First-principles data

A surface Zr atom (bonded to 6 O, and to N of the adsorbate; 1.1 Å below the adsorbate-free surface's top heavy atom) beside intact adsorbed HNMe2 on pristine (-111) facet of m-ZrO2 (adsorbed at a surface density of 0.75 × 10¹⁴ per cm²) was studied in r2SCAN+rVV10, where its Zr-O bond length (min) equals 2.09 Å, its largest bond length d(Zr–O) equals 2.32 Å and its d(Zr–N_ads) equals 2.40 Å.